[r2SCAN meta-GGA] CaLaCuAu [F-43m]: 3d-projected local density of states at the Fermi level per eV per calcium atom = 0.43, 5d-projected local density of states at the Fermi level per eV per lanthanum atom = 1.13, 4f-projected local density of states at the Fermi level per eV per lanthanum atom = 0.14, 3d-projected local density of states at the Fermi level per eV per copper atom = 0.094, 5d-projected local density of states at the Fermi level per eV per gold atom = 0.067